DFT results

| Formula | Space group | Functional | Result |
|---|---|---|---|
| LiMoF4 | I41md | r2SCAN | magnetic moment per atom 0.0 μB/atom |
| CeFe4As12 | Im-3 | r2SCAN | bulk elastic modulus 126 GPa |
| double perovskite Cs2AgInBr6 | Fm-3m | DD-r2SCANH with spin-orbit coupling | E_g^dir − E_g (DD-r2SCANH) 0.00 eV |
| ZrIr | Pnma | r2SCAN | rigidity modulus 56 GPa; modulus of elasticity 154 GPa |